Computed values

According to DFT-HSE06, PdZn3 (C2/m) has a DOS within ~0.4 eV of E$_F$ of 0.236 states/eV per atom.

According to r2SCAN+SOC, Zr substituting for Ti (site 1 of 2) in Ti2NbMo3N6 (R3) (1 in 8) has a DOS within ~0.4 eV of E$_F$ of 0.347 states/eV per atom.

According to AM05, Hf4InN (P2/m) (remark: doubtful: the average over energy may be far from the value at the Fermi level itself, and can even change the other way) has a DOS within ~0.4 eV of E$_F$ of 0.614 states/eV per atom.

At the N12-SX level, a W-on-Bi substitution (site 1 of 2) in InBi$_4$Te$_7$ (P$\bar{3}$m1) (x_W = 25%) shows a DOS within ~0.4 eV of E$_F$ of 0.236 states/eV per atom.

At the DFT-PBEsol level, CoAu2AgIn (P3m1) shows a DOS within ~0.4 eV of E$_F$ of 0.817 states/eV per atom, a spin polarization near the Fermi level of -51.45 % and a largest on-site spin moment of 1.387 μB.

According to BEEF-vdW, Sc3Si2 (P4/mbm) has a DOS within ~0.4 eV of E$_F$ of 0.920 states/eV per atom.

According to DFT (LDA), a Ni-on-Ge substitution (site 1 of 2) in Y$_8$Ge$_5$Te (I$\bar{4}$) (1 of 10 replaced) has a DOS within ~0.4 eV of E$_F$ of 0.651 states/eV per atom.

At the DFT-r2SCAN level, TaNb$_2$Si$_6$ (C222) shows a DOS within ~0.4 eV of E$_F$ of 0.288 states/eV per atom, a VRH shear modulus G of 152.5 GPa, a Young's modulus (Voigt–Reuss–Hill average) of 360.2 GPa, a Poisson's ratio (Hill) of 0.181, a polycrystalline longitudinal sound velocity of 7.584 km s⁻¹ and a transverse elastic wave velocity in the polycrystal of 4.732 km s⁻¹.

At the DFT-r2SCAN level, Y$_6$C$_2$PS$_3$ (C2/m) shows a DOS within ~0.4 eV of E$_F$ of 0.162 states/eV per atom.

According to r2SCAN+SOC, a neutral Ti vacancy (site 2 of 2) in Ta2Ti3C5 (R-3m) (40-atom cell) has a DOS within ~0.4 eV of E$_F$ of 0.244 states/eV per atom.

At the MS-PBEl level, Ta4NbAu (Amm2) shows a DOS within ~0.4 eV of E$_F$ of 0.874 states/eV per atom.

At the DFT-r2SCAN level, Si substituting for As (site 3 of 3) in Al5BN3As3 (P3m1) (1 in 12) shows a DOS within ~0.4 eV of E$_F$ of 0.094 states/eV per atom.

At the vdW-DF3-opt2 level, CaSn$_2$Sb (P4/mmm) shows a DOS within ~0.4 eV of E$_F$ of 0.515 states/eV per atom.

At the DFT-PBEsol level, a Zn-on-Al substitution (next to 8 Al, 4 Co, 1 Cu and 1 Ru) in RuCo$_3$CuAl$_3$ (P4mm) (1 of 12 replaced) shows a DOS within ~0.4 eV of E$_F$ of 0.749 states/eV per atom, a spin polarization near the Fermi level of -38.10 %, a total spin magnetic moment of the cell of 12.43 μB and a largest on-site spin moment of 1.654 μB.

According to r2SCAN-L, HfTi$_2$NbN$_4$ (Cmmm) has a DOS within ~0.4 eV of E$_F$ of 0.432 states/eV per atom.

According to DFT-r2SCAN, a neutral Sn antisite on the Ca site (site 1 of 3) in Ca$_5$Au$_2$Sn (Fmmm) (32-site supercell) has a DOS within ~0.4 eV of E$_F$ of 0.582 states/eV per atom.